1. trigonal In5BN4P2 [P3m1], -2% biaxial strain in the (0001) plane: SevenNet-0+D3(BJ) (machine-learned potential) strain energy per atom 5.524 meV atom⁻¹, avg. in-plane stress (+ = tension) -2.678 GPa
2. trigonal Rb2PtF6 [P-3m1], +1.5% shear strain between [11-20] and [1-100]: PET-OMat-S (machine-learned potential) strain energy per atom 0.144 meV atom⁻¹, shear stress σ_s 0.176 GPa
3. orthorhombic HfTiNi2Sn2 [Pmn2_1], +4.5% biaxial strain in the (100) plane: PBE strain energy per atom 48.99 meV atom⁻¹, avg. in-plane stress (+ = tension) 8.748 GPa
4. orthorhombic NdGa [Cmcm], +1% biaxial strain in the (010) plane: PET-OMat-S (machine-learned potential) strain energy per atom 1.092 meV atom⁻¹, avg. in-plane stress (+ = tension) 0.687 GPa